Calculated properties

| Crystal | Symmetry | System | Method | Remark | Result |
|---|---|---|---|---|---|
| SnGeBi4Te8 | P2/m, monoclinic | - | HSE06 | - | calculated band gap E_g 0.8 eV |
| Sr2RhPt3Si4 | P-4m2 | Eu substituting for Sr, 1 in 8 | HSE12 | - | N(E) within ~0.4 eV of E_F 0.313 states/eV per atom; spin polarisation in the vicinity of the Fermi level 0.58 %; net spin magnetization integrated over the cell 7.151 μ_B; maximum spin magnetic moment on a single atom 6.932 μ_B |
| Mg4IrRh3 | R-3m, rhombohedral | neutral Ir vacancy, supercell size: 32 atoms, reference: pure elements | r2SCAN | - | E_form 0.8 eV |
| Fe3AlSi2 | P4/mmm, tetragonal | - | MACE-MPA-0 (machine-learned potential) | - | formation energy -0.5 eV/atom |
| W2Co3Pt4 | C2/m | - | LDA | doubtful: it includes the strain energy of another functional's geometry | formation energy -0.2 eV/atom |
| CsYbCl3 | R-3m, rhombohedral | Cs-site K, 1 in every 7 substituted | HSE06 | - | calculated largest spacing between adjacent energy levels near the Fermi level 2.936 eV; calculated gap between the highest occupied and lowest unoccupied levels 2.936 eV |
| ScVB4 | - | thin film exposing the (11-20) face, approximately 8 Å thick, with Lu on the outermost Sc sites | PBEsol | - | N(E) within ~0.2 eV of E_F 0.335 states/eV per atom |
| In4N3P | P3m1, trigonal | In-site Sn (site 2 of 4), 1 in every 16 substituted | HSEsol | - | N(E) within ~0.4 eV of E_F 0.059 states/eV per atom |
| (100) La3AuAg3 surface | Imm2, orthorhombic | 9.3 Å thick film | HSE06 | doubtful: it includes the strain energy of another functional's geometry | surface energy per unit area 0.8 J/m^2 |
| Mo3S2SeTe3 | Cm, monoclinic | - | r2SCAN+rVV10+SOC | doubtful | effective mass of electrons 0.60 m_e |
| La3Ir2 | R-3, rhombohedral | - | HSE12s | - | N(E) within ~0.4 eV of E_F 0.671 states/eV per atom |
| (010) Sr2AgAl surface | P2_1/m, monoclinic | 9.3 Å thick film | PET-OMAD-S (machine-learned potential) | - | surface energy per unit area 0.6 J/m^2 |